Simulation summary

PBEsol predicts that SrCuCrS3 (space group P21/m) has a bulk modulus B$_0$ of 66 GPa.